First-principles data

* 4H-SiC in P63mc, Mg on Si's site next to N on C's site, 4H polytype, charge -1, Cs symmetry, local vibrational mode: the 2nd highest of 2, in a phonon gap: r²SCAN tilt of the defect N atom's oscillation direction away from the c-axis 24 deg
* GaN, Sc dopant on a Ga site paired with a Mg dopant on a Ga site (Sc_{Ga}–Mg_{Ga}), charge -1, Cs symmetry, local vibrational mode: the 2nd highest of 3, in a phonon gap: r²SCAN tilt of the defect Mg atom's oscillation direction away from the c-axis 78 deg
* alpha-quartz SiO2 in P3221, C dopant on an O site (C_{O}), charge -2, C1 symmetry, local vibrational mode: the only one, in a phonon gap: r²SCAN tilt of the defect C atom's oscillation direction away from the c-axis 57 deg